## Sc₃NiCu₂ (Cmmm, #65), at 8 GPa
CHGNet 0.3.0 (machine-learned potential) results
remark: without LO-TO splitting
maximum zone-center phonon frequency (no LO-TO splitting): 202 cm^-1

## IrAlO₄ (Cmmm, #65)
SevenNet-l3i5 (machine-learned potential) results
remark: without LO-TO splitting
maximum zone-center phonon frequency (no LO-TO splitting): 779 cm^-1

## SnZrSiGeO₇ (P1, #1)
HSE03 results
remark: doubtful
harmonic average of the effective mass of holes over crystal directions: 2.111 m0

## MgCd₂HgS₄ (I4̄2m, #121), -1% biaxial strain in the (001) plane
PET-OMat-S (machine-learned potential) results
elastic strain energy: 0.792 meV/atom
average in-plane stress (tensile positive): -0.498 GPa

## cubic dimagnesium silicide, +1.5% biaxial strain in the (110) plane
mBEEF results
calculated E_gap: 0.6 eV
experiment: unstrained Mg2Si (Fm-3m): band gap = 0.78 eV (0 K)

## Y₄Te₃S₄ (C2/m, #12)
HSE06 results
calculated min. direct gap: 2.186 eV

## BaSrPCl (R3m, #160)
r²SCAN results
mean high-frequency relative permittivity: 4.906
zero-frequency electronic refractive index (directional average): 2.215

## Ti₂Mo₂S₅Te₃ (P3m1, #156), +1.5% uniaxial strain along [1-100]
rVV10 results
density of states within about 0.4 eV of the Fermi energy: 0.504 states/eV per atom
elastic strain energy: 1.081 meV/atom
uniaxial stress σ (positive in tension): 1.096 GPa

## Cu2Al (P21/m)
HSE06 results
lowest zone-center optical phonon frequency (negative if imaginary): 53.43 cm^-1

## Ca₂SnS₃ (P3̄m1, #164)
optB88-vdW results
CBM effective mass: 0.34 m0

## Hf₃ZrGe₄Sb₄ (I4mm, #107)
r2SCAN+SOC results
density of states within about 0.4 eV of the Fermi energy: 0.329 states/eV per atom

## ScIn₂AlN₄ (R3̄m, #166)
PBEsol results
calculated min. direct gap: 1.803 eV

## Ti₃CuN (P6₃/mmc, #194)
PBEsol results
remark: without LO-TO splitting
maximum zone-center phonon frequency (no LO-TO splitting): 827 cm^-1

## LiLuZn (P6̄2m, #189)
HSE06 results
volume: 21 A^3/atom

## NbGe (P63/mmc)
rSCAN results
volume: 18 A^3/atom

## ZrAuGe2 (P4/nmm), on the lattice of ZrCuGe2
MACE-MPA-0 (machine-learned potential) results
remark: without LO-TO splitting
maximum zone-center phonon frequency (no LO-TO splitting): 260 cm^-1

## SnGeO₄ (P2₁2₁2, #18)
DD-RSH-CAM results
calculated E_gap: 4.7 eV

## Ca₄AsP₁₁ (P1, #1), -2% biaxial strain in the (100) plane
PBEsol results
elastic strain energy: 3.837 meV/atom
average in-plane stress (tensile positive): -1.515 GPa

## GeSi2 (Imma), at 2 GPa
r²SCAN results
lowest zone-center optical phonon frequency (negative if imaginary): 104.1 cm^-1
orientation-averaged phonon thermal conductivity at 300 K: 56.29 W m⁻¹ K⁻¹
lattice thermal conductivity (κxx + κyy + κzz)/3 at 300 K with one isotope per element: 63.55 W m⁻¹ K⁻¹

## SnGe (Pmma), at 6 GPa
PBEsol results
calculated E_gap: 0.0 eV

## CsRbBi2S4 (C2)
r²SCAN results
lowest zone-center optical phonon frequency (negative if imaginary): 31.16 cm^-1

## Sc₂O (P6₃mc, #186)
HSE06 results
density of states within about 0.2 eV of the Fermi energy: 0.657 states/eV per atom

## zincblende cobalt mononitride, -4.5% uniaxial strain along [110]
PBEsol results
density of states within about 0.2 eV of the Fermi energy: 0.694 states/eV per atom
⟨vF⟩: 4.972 10⁵ m/s
elastic strain energy: 10.13 meV/atom
uniaxial stress σ (positive in tension): -7.691 GPa

## HfZrNbTe₆ (P3m1, #156)
r2SCAN+rVV10 results
volume: 29 A^3/atom